Calculated properties

## TiPd<sub>3</sub>Cu (Cmcm)
r²SCAN results
permittivity at 633 nm (ε1): 4.3
permittivity at 633 nm (ε2): 31

## Ag<sub>2</sub>PdP<sub>2</sub>O<sub>7</sub> (C2/c)
r²SCAN results
bulk over shear modulus: 5.57
longitudinal sound speed: 4.01 km/s
transverse sound speed: 1.53 km/s
mean sound speed: 1.73 km/s
Debye temperature: 215 K
minimum lattice thermal conductivity: 0.68 W/(m K)

## BaRh<sub>2</sub>Ga<sub>9</sub> (P6/mmm)
r²SCAN results
nearest neighbours (Rh–Ga): 2.33 Å
nearest neighbours (Ba–Ga): 3.52 Å

## VCrFe (P4/nmm)
r²SCAN results
volume: 12.6 Å³/atom

## HfTaC<sub>2</sub> (R-3m)
r²SCAN results
elastic constant (C11): 579 GPa
elastic constant (C12): 140 GPa
elastic constant (C13): 162 GPa
elastic constant (C33): 556 GPa
elastic constant (C44): 237 GPa
elastic constant (C14): 28.9 GPa

## CsMgVBr<sub>6</sub> (C2)
r2SCAN+U+rVV10 results
electron density of states mass: 3.8 m_e
effective density of conduction states at 300 K: 1.9e+20 per cm³
distance to the next conduction band of its spin: 1.28 eV
distance to the conduction bottom of the other spin: 1.26 eV
hole mass: 14 m_e
hole density of states mass: 7.3 m_e

## EuPd<sub>2</sub>As<sub>2</sub> (I4/mmm)
r²SCAN results
mean Bader basin volume (Eu): 19.4 Å³
mean Bader basin volume (Pd): 18.6 Å³
mean Bader basin volume (As): 20.0 Å³

## Sr<sub>2</sub>AgZn<sub>3</sub> (Imm2)
r²SCAN results
permittivity at 633 nm (ε1): -12
permittivity at 633 nm (ε2): 8.5